{"compound": "bare Rh(111)", "system": "surface Rh atom (bonded to H and 9 Rh; level with the adsorbate-free surface's top heavy atom; one of 2 alike) beside the adsorbed product of the step NH3 → NH2* + H* (NH3 dissociates at a bond to H), coverage 1.01 per nm²", "method": "RPBE ΔSCF on r2SCAN+rVV10 geometries", "remark": "the product may have lower forms", "core-level Rh 3d5/2 binding energy (from the Fermi level, calibrated to one measured line) [eV]": 306.77, "core-level Rh 3d5/2 binding-energy shift (relative to the substrate's own line) [eV]": -0.45}